Simulation summary

Q: What does TPSS give for HfTi4C5 (I4/m)?
A: The density of states within about 0.4 eV of the Fermi energy is 0.158 states/eV per atom.

Q: What does r2SCAN give for a neutral Al-on-Cu antisite (Al_{Cu}) (site 1 of 2) in Cu3AlS4 (I-42m) (40-atom supercell)?
A: The density of states within about 0.4 eV of the Fermi energy is 0.570 states/eV per atom.

Task: estimate the r2SCAN result for a neutral Cu-on-As antisite (Cu_{As}) (site 2 of 3) in Sr2Cu6As5 (I4/mmm) (26-atom supercell).
Answer: density of states within about 0.4 eV of the Fermi energy 0.275 states/eV per atom

Task: estimate the PBEsol result for a Cd substitutional on In (Cd_{In}) in Pt7In (Fm-3m) (1 out of 8).
Answer: density of states within about 0.4 eV of the Fermi energy 1.141 states/eV per atom

Q: What does r2SCAN give for a Pb substitutional on Sn (Pb_{Sn}) in Y10In3Sn3 (P-62m) (1 out of 6)?
A: The density of states within about 0.4 eV of the Fermi energy is 0.714 states/eV per atom.

Q: What does LDA give for ThSi2-type YSi2?
A: The density of states within about 0.4 eV of the Fermi energy is 0.455 states/eV per atom.

Task: estimate the OFR2 result for a neutral missing Ti atom (Va_{Ti}) (site 3 of 4) in Ti4TaV3Si8 (Pmm2) (32-atom supercell).
Answer: density of states within about 0.4 eV of the Fermi energy 0.635 states/eV per atom

Q: What does PBEsol give for a neutral Ni-on-Sb antisite (Ni_{Sb}) in Ni6Sb (P4/mmm) (28-atom supercell)?
A: The density of states within about 0.4 eV of the Fermi energy is 1.433 states/eV per atom, the spin polarization near EF is -41.33 %, the net spin magnetization integrated over the cell is 10.24 Bohr magnetons and the largest atomic spin magnetic moment is 0.675 Bohr magnetons.